4H-BaRuO3 (P6_3/mmc) by r2SCAN meta-GGA => average surface energy of the equilibrium crystal shape 1.07 J/m^2, fraction of the Wulff shape covered by the predominant {hkl} family 38 %, equilibrium crystal shape (ECS) flatness 1, elongation of the equilibrium morphology 1.23, equilibrium crystal shape (ECS) sphericity Ψ 0.96, formation energy ΔE_f for a 5 nm crystallite -1.933 eV atom⁻¹
CaHg2Cd2O4(OH)Cl (C2/m) by HSE06 hybrid DFT => computed electronic band gap 1.91 eV
Li2CuPO4 (Pmn21) by r2SCAN meta-GGA => shear elastic modulus 42 GPa, modulus of elasticity 108 GPa
Ba3ZnO (I4/mcm) by r2SCAN meta-GGA => formation energy from the elements -1.16 eV atom⁻¹
La4BiAs3 (I4/mmm), (100) face by r2SCAN meta-GGA (remark: on (100), N next to La, H to As and La) => r²SCAN barrier height E_b for dissociative chemisorption of gaseous NH3 0.47 eV, r²SCAN barrier height ΔE‡ for dissociating adsorbed NH3 1.27 eV, r2SCAN transition-state energy for NH3 dissociation 0.47 eV
SrAg2Sn2Cl8 (Pnn2) by r2SCAN+rVV10 => highest hole effective mass in any crystal direction 21.16 m₀, energy separation to the next band at the valence band maximum 0.04 eV, minimum energy spacing between the highest and second-highest valence bands near the band edge 0.00 eV, splitting between the spin-up and spin-down valence band maxima 0.00 eV
Ti3Si4Se (I-4m2) by r2SCAN meta-GGA => bulk modulus 120 GPa
Sc3IrO7 (C222_1) by HSE06 hybrid DFT => computed min. direct gap 1.60 eV, computed SOC-corrected band gap 1.51 eV
LiZn6RuMo16O56 (P1) by r2SCAN meta-GGA (remark: the magnetic order is undecided) => largest atomic magnetic moment 1.66 μ_B, net magnetization 0.02 T, energy change from FM to the most stable non-FM ordering 0.0 meV per magnetic atom
YMg4Cu (Cmmm) by r2SCAN meta-GGA => formation energy from the elements -0.13 eV atom⁻¹
KIn3Te5 (P2_13) by r2SCAN+rVV10 => bulk modulus 24 GPa
Mg3Rh2F12 (P-42_1m) by HSE06 hybrid DFT => computed min. direct gap 3.38 eV
Sc5Zr3N8 (R-3m) by r2SCAN meta-GGA => mean atomic volume 11.6 Å^3/atom
Fe3Zn3B (Pm) by r2SCAN meta-GGA => bulk modulus 99 GPa
NaSnP (P3m1) by r2SCAN+rVV10 => formation energy from the elements -0.39 eV atom⁻¹
CoPdPt2 (R3m) by r2SCAN meta-GGA => mean atomic volume 14.3 Å^3/atom
Ti3VC3N (Pmmm) by r2SCAN meta-GGA => net magnetic moment μ 0.00 Bohr magnetons per atom
PdIn14Ge6S28 (P-1) by r2SCAN, harmonic => frequency of the lowest-lying optic mode at the Brillouin-zone centre (r²SCAN, imaginary taken as negative) -19 cm⁻¹, r2SCAN maximum zone-center phonon frequency without the nonanalytic correction 326 cm⁻¹, lowest phonon frequency at cell-doubling wave vectors from r2SCAN (negative values denote imaginary modes) -20 cm⁻¹, phonon ω_min (r2SCAN, negative if imaginary, else 0) -20 cm⁻¹, upper limit of the r2SCAN phonon spectrum 329 cm⁻¹
Ba38O39 (I4/m) by r2SCAN meta-GGA (remark: the magnetic order is undecided) => largest atomic magnetic moment 0.23 μ_B, net magnetization 0.01 T, absolute value of the spin polarization at E_F 27 %, energy change from FM to the most stable non-FM ordering 0.0 meV per magnetic atom
Zr6C5N (C2/m), (10-1) face by r2SCAN meta-GGA => specific surface energy 1.65 J/m^2
NaTi3Ru2IrAlBi (I-4m2) by DFT (PBEsol) => net magnetic moment μ 0.00 Bohr magnetons per atom
La4NiAl (F-43m), (111) face by r2SCAN meta-GGA => specific surface energy 0.89 J/m^2
Hf2Sn4Ta2O13 (P1) by r2SCAN meta-GGA => shear elastic modulus 65 GPa, modulus of elasticity 163 GPa
GdMnSc22Te12Se24 (Pmm2) by r2SCAN+rVV10 (remark: the magnetic order is undecided) => net magnetic moment μ 0.18 Bohr magnetons per atom
LaBiO4 (C2/c) by HSE06 hybrid DFT => computed electronic band gap 2.22 eV
CuMg2O3 (C2/m) by HSE06 hybrid DFT => computed min. direct gap 3.57 eV, density 4.70 g cm⁻³, energy above the convex hull of competing phases 44 meV/atom
Hg6GeS8 (P-42m) by r2SCAN+rVV10 => mean atomic volume 25.1 Å^3/atom
AgPt3F18 (R-3) by r2SCAN meta-GGA (remark: the magnetic order is undecided) => largest atomic magnetic moment 0.54 μ_B, net magnetization 0.14 T, absolute value of the spin polarization at E_F 100 %, energy change from FM to the most stable non-FM ordering 3 meV per magnetic atom
CsCaPO4 (I-4) by HSE06 hybrid DFT => computed electronic band gap 5.87 eV
Nb3ReOs (R-3m) by r2SCAN meta-GGA => net magnetic moment μ 0.00 Bohr magnetons per atom
ThAl2 (P6/mmm) by r2SCAN meta-GGA => transport spin polarization (negative if minority spins dominate) 0.00 %, lowest plasma frequency ω_p along any direction 1.94 eV, largest principal plasma frequency 2.28 eV, ρλ product 57.3 10⁻¹⁶ Ω m², ρ × λ (best axis) 52.8 10⁻¹⁶ Ω m², ρλ along the worst axis 68.9 10⁻¹⁶ Ω m²
Cs2NdTbTe4 (P2/c) by r2SCAN meta-GGA => formation energy from the elements -1.68 eV atom⁻¹